Calculated properties

According to r2SCAN, Fe₃NiZr₂ [Pmma, orthorhombic] has a bulk modulus of 140 GPa. At the r²SCAN+rVV10 level, RbGaTe2 [I4/mcm] shows an energy of formation of -0.85 eV per atom. At the r2SCAN level, BeSiN2 [Pmc21] shows a bulk modulus of 243 GPa. According to HSE06, FeGa₆Ru [Cmmm, orthorhombic] has a calculated band gap of 0.78 eV. At the r2SCAN level, the (110) surface of AgCu₄La [F4̄3m, cubic] shows a work function of 3.48 eV. According to PBEsol, the (011̄2) surface of lead niobate [R3m, rhombohedral] has a surface energy of 0.68 J/m². At the PBEsol level, Ti2Ir2PtZn [C2/m] shows a density of 14.26 g/cm³, an energy above competing phases of 15 meV/atom and a states at Fermi level of 0.35 per eV per atom. According to r2SCAN, AsNi₁₂Si₃ [Im3̄m, cubic] has a density of 8.47 g/cm³, an energy above competing phases of 15 meV/atom, a cohesive energy of 4.90 eV/atom and a states at Fermi level of 0.32 per eV per atom.